Simulation summary

crystal	space group	case	functional	remark	result
tetragonal magnesium mercury telluride MgHg3Te4	I-42m, no. 121	mobile electrons	r2SCAN + spin-orbit coupling	The undoped crystal's own electrons and holes change the coefficient by 10 μV/K or more up to 10¹⁸ per cm³ at 600 K and up to 10¹⁸ at 900 K, and the second set's often at heavier doping and lower temperature too. Those values hang on the gap, and on giving electrons and holes the same relaxation time. r2SCAN usually makes a gap too narrow. HSE06 gives these bands a gap of 0.54 eV	absolute Seebeck coefficient S(T = 900 K) at doping level N = 1e+18 cm⁻³ -117 uV/K; absolute Seebeck coefficient S(T = 900 K) at doping level N = 1e+19 cm⁻³ -118 uV/K
trigonal Pt-Al compound Pt2Al3	P-3m1, no. 164	evaluated at temperature T = 600 K	r2SCAN meta-GGA	metallic, and in good metals electrons carry most of the heat; by r2SCAN, their part is 120 W/(m K) at 300 K; the lattice part leaves out scattering by electrons, so may be too high	phonon thermal conductivity 4.3 W m⁻¹ K⁻¹; lattice contribution to thermal conductivity in the isotopically pure limit 4.3 W m⁻¹ K⁻¹; phonon thermal conductivity for a grain size of 100 nm 2.8 W m⁻¹ K⁻¹; lattice contribution to the thermal diffusivity 1.7 mm²/s; isochoric heat capacity per unit volume 2.53 MJ/(m³ K); heat-capacity-weighted anharmonic phonon linewidth as a percentage of frequency 3.0